Simulation summary

## bare GaN(10-10) surface, surface Ga atom (bonded to 3 N, and to O of the adsorbate; 0.1 Å above the adsorbate-free surface's top heavy atom) beside reacted iPrOH (split into C3H7O (on Ga) and H (on N)), coverage 1.01 per nm²
HSE06 ΔSCF on r2SCAN+rVV10 geometries results
remark: its lab check passed, but had no case like this; other products may be lower
Ga 2p3/2 binding energy shift relative to the substrate peak: 0.19 eV

## pristine (010) facet of β-phase Ga2O3, surface Ga atom (bonded to 5 O; 1.7 Å below the adsorbate-free surface's top heavy atom) beside reacted AlCl3 (split into AlCl2 (on Ga and O) and Cl (on Ga)), coverage 0.73 per nm²
HSE06 ΔSCF on r2SCAN+rVV10 geometries results
remark: its lab check passed, but had no case like this; the surface is metastable, as it has a lower form; other products may be lower
Ga 2p3/2 binding energy shift relative to the substrate peak: 0.60 eV